Computed values

amorphous In-Zn-O with In:Zn = 1:2, metal with a share of the trapped electrons at an O vacancy (charge 0) | LAK on r2SCAN geometries (remark: such values missed their lab check, which had only other elements; a learned potential made the glass; some sites may ionize in a larger cell; some sites aren't minima in HSE06; some sites include a lasting rearrangement of the glass) | mean magnitude of the ¹¹⁵In quadrupolar coupling constant C_Q over the 5 sites coordinated by 5 O: 152 MHz